Calculated properties

β-Si3N4, H interstitial defect complexed with a Si vacancy defect, charge state -3, Cs symmetry; RPBE at r2SCAN's lattice; length of the defect's H-N bond 1.033 angstrom; H···N distance from the defect H atom to the nearest acceptor it points toward 2.145 angstrom
wurtzite GaN (P6_3mc), H interstitial defect complexed with N-site P, charge state +1, Cs symmetry; HSE06 at r2SCAN's lattice (remark: the structure may be metastable in r2SCAN); length of the defect's H-N bond 1.018 angstrom